Calculated properties

r²SCAN predicts that the Sn_Si defect (site 1 of 2) in silicon(IV) oxide (SiO2) (space group P2_12_12_1) (6.25% Sn-doped) has an avg. dopant–NN distance (4 neighbors) of 1.935 Å and a lattice volume change on a per-atom basis of 3.228 %.